Relaxed structures from a DFT study of these cases:
- the reaction ZrI* + F* + HI(g) → ZrI2* + HF(g) at a top Zr atom (originally bonded to 6 F) on amorphous ZrF4
- the reaction ZrI2* + 2 F* → Zr vacancy + ZrF2I2(g) at a top Zr atom (originally bonded to 6 F) on amorphous ZrF4
- the reaction Zr* + 4 F* → Zr vacancy + ZrF4(g) at a top Zr atom (originally bonded to 6 F) on amorphous ZrF4
- the reaction Zr* + 4 F* + 2 HI(g) → Zr vacancy + ZrF2I2(g) + 2 HF(g) at a top Zr atom (originally bonded to 6 F) on amorphous ZrF4
- the reaction ZrI* + F* + SiI4(g) → ZrI2* + SiFI3(g) at a top Zr atom (originally bonded to 6 F) on amorphous ZrF4
- the reaction Zr* + 4 F* + 2 SiI4(g) → Zr vacancy + ZrF2I2(g) + 2 SiFI3(g) at a top Zr atom (originally bonded to 6 F) on amorphous ZrF4
- a top Zr atom (originally bonded to 6 F) carrying 1 I (the surface has 1 F fewer) on amorphous ZrF4
- a top Zr atom (originally bonded to 6 F) carrying 2 I (the surface has 2 F fewer) on amorphous ZrF4

They can include metastable forms and reference structures, such as a clean host or a free molecule. Learned potentials proposed many of the starting structures, and made any amorphous part.

A slab (F82I2Zr21), relaxed in r2SCAN+rVV10 with the first 29 atoms held:
105
Lattice="11.8 0 0 0 11.8 0 0 0 32.5" pbc="T T F"
F 5.17 3.667 6
F 0.532 4.225 6.299
F 5.885 0.834 6.603
F 3.021 1.759 6.646
F 0.841 9.251 6.901
F 9.832 0.775 7.142
Zr 4.769 2.257 7.186
F 8.232 7.753 7.41
F 10.081 3.403 7.685
F 5.358 6.38 7.696
F 0.776 6.566 7.722
Zr 11.765 4.638 8.037
F 10.121 5.927 7.964
F 6.467 2.883 8.49
F 3.026 7.664 8.563
Zr 1.106 8.451 8.568
F 0.235 2.608 8.72
F 3.941 3.478 8.74
F 10.767 8.273 8.673
F 2.725 10.107 8.707
Zr 10.246 1.605 8.767
F 4.37 0.72 8.857
F 1.751 4.505 8.991
F 11.655 0.06 9.06
Zr 8.93 7.241 9.077
F 4.989 9.115 9.229
Zr 4.928 7.051 9.395
F 8.822 0.213 9.552
F 8.221 5.291 9.582
F 6.944 7.487 9.702
F 8.905 2.819 9.781
F 8.593 9.28 9.765
Zr 4.147 10.872 9.978
F 6.34 10.93 10.048
F 11.129 4.93 10.086
F 5.84 5.261 10.079
F 0.661 9.701 10.117
F 3.48 5.842 10.237
F 0.84 7.123 10.233
Zr 7.041 3.567 10.329
F 2.034 2.239 10.567
Zr 3.04 3.845 10.584
F 2.27 11.644 10.596
F 10.87 1.415 10.85
F 9.983 7.072 10.898
F 7.004 1.735 11.042
F 5.01 3.22 10.978
Zr 8.134 10.794 11.08
Zr 0.309 11.581 11.085
F 10.306 10.616 11.151
F 1.38 4.777 11.436
F 4.959 7.565 11.423
F 3.592 9.61 11.445
F 4.563 0.312 11.583
Zr 11.674 6.15 11.757
F 7.787 4.14 12.108
F 8.378 9.213 12.342
F 8.889 0.342 12.405
F 2.43 7.281 12.374
F 6.619 11.015 12.505
F 0.771 1.097 12.632
F 3.244 3.758 12.646
F 10.18 5.049 12.636
F 0.709 10.348 12.609
F 11.61 7.955 12.712
F 8.153 6.599 13.056
Zr 3.956 8.136 13.266
F 4.41 5.96 13.369
F 6.129 8.247 13.511
F 3.103 0.705 13.603
F 5.205 2.425 13.636
F 0.647 5.705 13.552
Zr 5.203 0.325 13.667
F 4.511 10.184 13.702
F 9.058 2.617 13.85
F 6.428 4.686 14.084
Zr 8.54 4.712 14.126
F 2.187 9.07 14.145
F 10.575 10.85 14.084
F 0.792 3.407 14.216
F 7.114 0.927 14.302
Zr 4.417 4.223 14.433
Zr 7.984 8.288 14.36
Zr 9.174 0.575 14.53
Zr 0.194 9.286 14.488
Zr 1.428 1.506 14.59
F 10.025 8.407 14.576
F 8.218 10.437 14.597
F 11.092 1.372 14.68
F 1.199 11.372 15.006
F 3.112 2.651 15.054
F 10.478 4.896 15.142
F 4.068 7.7 15.109
F 2.635 5.173 15.189
F 0.553 7.325 15.247
F 8.393 6.447 15.341
F 4.871 0.257 15.516
Zr 0.628 5.201 15.59
F 8.136 3.905 15.784
F 7.093 8.558 15.987
F 4.93 4.269 16.23
F 11.699 9.628 16.308
F 9.023 0.674 16.387
I 0.833 2.595 17.228
I 0.396 6.175 18.138

A slab (F82I2Zr21), relaxed in r2SCAN+rVV10 with the first 29 atoms held:
105
Lattice="11.8 0 0 0 11.8 0 0 0 32.5" pbc="T T F"
F 5.17 3.667 6
F 0.532 4.225 6.299
F 5.885 0.834 6.603
F 3.021 1.759 6.646
F 0.841 9.251 6.901
F 9.832 0.775 7.142
Zr 4.769 2.257 7.186
F 8.232 7.753 7.41
F 10.081 3.403 7.685
F 5.358 6.38 7.696
F 0.776 6.566 7.722
Zr 11.765 4.638 8.037
F 10.121 5.927 7.964
F 6.467 2.883 8.49
F 3.026 7.664 8.563
Zr 1.106 8.451 8.568
F 0.235 2.608 8.72
F 3.941 3.478 8.74
F 10.767 8.273 8.673
F 2.725 10.107 8.707
Zr 10.246 1.605 8.767
F 4.37 0.72 8.857
F 1.751 4.505 8.991
F 11.655 0.06 9.06
Zr 8.93 7.241 9.077
F 4.989 9.115 9.229
Zr 4.928 7.051 9.395
F 8.822 0.213 9.552
F 8.221 5.291 9.582
F 6.938 7.465 9.733
F 8.56 9.282 9.702
F 8.888 2.813 9.772
Zr 4.137 10.894 9.951
F 6.337 10.937 10.012
F 11.2 4.98 10.131
F 5.797 5.219 10.1
F 3.436 5.869 10.081
F 0.663 9.698 10.105
Zr 7.008 3.535 10.313
F 0.85 7.151 10.261
F 2.087 2.304 10.48
F 2.263 11.661 10.553
Zr 3.088 3.896 10.677
F 10.849 1.387 10.85
F 4.988 3.067 10.936
F 10.02 7.133 10.909
F 7.007 1.705 11.032
Zr 8.125 10.789 11.033
F 10.299 10.548 11.06
Zr 0.283 11.54 11.068
F 3.616 9.561 11.423
F 4.995 7.493 11.494
F 4.597 0.264 11.558
F 1.448 4.871 11.605
Zr 11.691 6.209 11.829
F 7.782 4.11 12.081
F 8.866 0.377 12.295
F 4.046 4.927 12.32
F 2.491 7.307 12.312
F 8.348 9.177 12.268
F 0.846 1.097 12.5
F 1.05 10.331 12.517
F 6.633 10.962 12.494
F 10.126 5.146 12.607
F 11.766 8.093 12.69
F 2.767 3.01 12.902
F 8.062 6.659 12.979
Zr 3.977 8.234 13.152
F 10.734 11.025 13.519
Zr 5.313 0.367 13.639
F 3.254 0.636 13.589
F 5.261 2.465 13.573
F 6.096 8.294 13.649
F 4.521 10.187 13.686
F 9.134 2.661 13.78
F 6.247 4.899 13.843
F 0.406 5.918 13.787
F 0.503 3.416 13.859
Zr 8.399 4.75 14.026
F 7.219 0.982 14.177
F 2.322 8.983 14.24
Zr 1.61 1.703 14.32
Zr 4.289 4.222 14.293
F 4.18 6.594 14.279
Zr 8.08 8.345 14.29
Zr 9.315 0.653 14.406
F 10.122 8.531 14.392
Zr 0.258 9.57 14.363
F 8.427 10.498 14.477
F 11.219 1.352 14.69
F 1.338 11.507 14.814
F 2.416 4.861 15.026
F 10.266 4.667 15.094
F 3.34 2.512 15.204
F 8.492 6.492 15.24
F 5.104 0.149 15.487
F 7.779 3.891 15.579
Zr 0.416 4.693 15.585
F 11.235 10.316 15.909
F 4.908 4.51 16.036
F 7.304 8.674 15.967
F 1.091 2.705 16.051
F 9.023 0.779 16.242
I 0.649 7.482 16.503
I 11.54 4.396 18.24

A slab (F82I2Zr21), relaxed in r2SCAN+rVV10 with the first 29 atoms held:
105
Lattice="11.8 0 0 0 11.8 0 0 0 32.5" pbc="T T F"
F 5.17 3.667 6
F 0.532 4.225 6.299
F 5.885 0.834 6.603
F 3.021 1.759 6.646
F 0.841 9.251 6.901
F 9.832 0.775 7.142
Zr 4.769 2.257 7.186
F 8.232 7.753 7.41
F 10.081 3.403 7.685
F 5.358 6.38 7.696
F 0.776 6.566 7.722
Zr 11.765 4.638 8.037
F 10.121 5.927 7.964
F 6.467 2.883 8.49
F 3.026 7.664 8.563
Zr 1.106 8.451 8.568
F 0.235 2.608 8.72
F 3.941 3.478 8.74
F 10.767 8.273 8.673
F 2.725 10.107 8.707
Zr 10.246 1.605 8.767
F 4.37 0.72 8.857
F 1.751 4.505 8.991
F 11.655 0.06 9.06
Zr 8.93 7.241 9.077
F 4.989 9.115 9.229
Zr 4.928 7.051 9.395
F 8.822 0.213 9.552
F 8.221 5.291 9.582
F 8.873 2.803 9.749
F 6.939 7.461 9.72
F 8.573 9.292 9.743
Zr 4.138 10.889 9.967
F 6.327 10.94 10.047
F 11.145 4.893 10.144
F 5.774 5.2 10.105
F 3.422 5.897 10.103
F 0.65 9.711 10.078
Zr 6.994 3.513 10.304
F 0.796 7.11 10.274
F 2.093 2.304 10.623
Zr 3.096 3.907 10.616
F 2.273 11.66 10.561
F 10.88 1.425 10.857
F 4.986 3.021 10.906
F 9.985 7.064 10.919
F 7.019 1.676 11.018
Zr 8.137 10.826 11.062
Zr 0.318 11.578 11.109
F 10.301 10.618 11.154
F 3.557 9.497 11.358
F 5.026 7.482 11.484
F 4.514 0.213 11.637
F 1.429 4.801 11.56
Zr 11.652 6.108 11.833
F 7.866 4.073 12.007
F 3.945 4.748 12.324
F 2.518 7.217 12.334
F 8.372 9.207 12.272
F 8.89 0.405 12.362
F 0.812 10.199 12.503
F 6.632 11.016 12.507
F 0.846 0.974 12.648
F 9.984 5.224 12.76
F 11.75 7.883 12.759
F 7.706 6.669 13.003
Zr 3.973 8.228 13.13
F 2.475 3.005 13.317
F 5.11 2.351 13.598
F 6.101 8.575 13.599
F 4.345 10.216 13.625
Zr 5.292 0.3 13.727
F 6.187 4.658 13.686
F 0.34 5.548 13.738
F 9.097 2.792 13.934
F 10.628 10.996 13.9
F 3.269 0.64 13.976
Zr 8.223 4.777 13.971
F 7.207 1.066 14.195
F 4.482 6.661 14.174
Zr 8.038 8.363 14.272
F 2.301 8.822 14.294
Zr 4.187 4.136 14.352
F 10.066 8.591 14.382
Zr 9.265 0.686 14.471
Zr 0.253 9.428 14.466
F 8.261 10.498 14.543
F 11.181 1.493 14.679
Zr 1.559 1.597 14.711
F 1.233 11.235 14.744
F 2.568 5.272 14.77
F 8.791 6.463 15.031
F 0.824 3.497 15.318
F 0.439 7.471 15.4
F 3.319 2.685 15.518
F 5.345 11.663 15.545
F 7.714 4.097 15.648
Zr 0.771 5.504 15.86
F 4.989 4.619 15.98
F 7.291 8.409 15.987
F 11.532 9.814 16.228
F 9.047 0.706 16.318
F 1.509 1.214 16.544
I 10.385 4.843 17.311
I 2.415 6.018 17.944

A slab (F82I2Zr21), relaxed in r2SCAN+rVV10 with the first 29 atoms held:
105
Lattice="11.8 0 0 0 11.8 0 0 0 32.5" pbc="T T F"
F 5.17 3.667 6
F 0.532 4.225 6.299
F 5.885 0.834 6.603
F 3.021 1.759 6.646
F 0.841 9.251 6.901
F 9.832 0.775 7.142
Zr 4.769 2.257 7.186
F 8.232 7.753 7.41
F 10.081 3.403 7.685
F 5.358 6.38 7.696
F 0.776 6.566 7.722
Zr 11.765 4.638 8.037
F 10.121 5.927 7.964
F 6.467 2.883 8.49
F 3.026 7.664 8.563
Zr 1.106 8.451 8.568
F 0.235 2.608 8.72
F 3.941 3.478 8.74
F 10.767 8.273 8.673
F 2.725 10.107 8.707
Zr 10.246 1.605 8.767
F 4.37 0.72 8.857
F 1.751 4.505 8.991
F 11.655 0.06 9.06
Zr 8.93 7.241 9.077
F 4.989 9.115 9.229
Zr 4.928 7.051 9.395
F 8.822 0.213 9.552
F 8.221 5.291 9.582
F 8.883 2.806 9.737
F 6.926 7.458 9.742
F 8.544 9.293 9.773
Zr 4.107 10.893 9.968
F 6.281 10.959 10.046
F 11.201 4.927 10.11
F 5.77 5.214 10.129
F 0.639 9.703 10.101
F 3.415 5.923 10.157
F 0.814 7.12 10.221
Zr 7.018 3.516 10.317
F 2.211 11.68 10.54
Zr 3.138 3.92 10.602
F 2.163 2.317 10.847
F 10.867 1.41 10.863
F 5.029 3.031 10.851
F 10.048 7.08 10.868
F 7.041 1.661 10.991
Zr 8.078 10.837 11.073
Zr 0.272 11.555 11.121
F 10.263 10.6 11.172
F 3.448 9.485 11.326
F 1.44 4.754 11.544
F 4.9 7.482 11.499
F 4.412 0.204 11.642
Zr 11.743 6.14 11.813
F 7.991 4.03 11.993
F 2.269 7.285 12.24
F 8.202 9.227 12.32
F 8.843 0.367 12.383
F 3.806 4.51 12.443
F 6.533 11.064 12.511
F 10.178 5.122 12.569
F 0.753 10.217 12.563
F 0.746 0.994 12.707
F 11.583 7.894 12.847
F 8.068 6.678 12.945
Zr 3.779 8.217 13.101
F 5.061 2.365 13.335
F 6.246 4.746 13.482
F 4.276 10.172 13.578
Zr 5.182 0.369 13.727
F 0.599 5.576 13.729
F 5.882 8.261 13.684
F 9.184 2.621 13.843
F 10.51 10.889 13.933
F 3.148 0.721 14.019
Zr 8.356 4.769 13.952
F 3.942 6.508 14.093
F 7.094 1.103 14.206
F 2.533 3.147 14.185
Zr 7.851 8.345 14.341
F 2.152 8.808 14.307
Zr 9.113 0.637 14.515
Zr 4.503 4.205 14.533
F 9.878 8.473 14.543
Zr 0.09 9.381 14.501
F 8.136 10.516 14.536
Zr 1.355 1.533 14.77
F 11.087 1.27 14.923
F 1.127 11.218 14.86
F 10.115 4.98 15.017
F 8.069 6.454 15.236
F 0.396 3.402 15.389
F 7.654 3.81 15.416
F 0.281 7.417 15.434
F 5.254 11.591 15.503
F 4.659 2.727 15.73
F 5.466 5.27 15.774
Zr 0.186 5.409 15.819
F 7.118 8.684 16.031
F 11.432 9.758 16.282
F 8.848 0.712 16.359
F 1.918 1.404 16.54
I 2.701 5.247 16.945
I 10.689 5.672 18.177
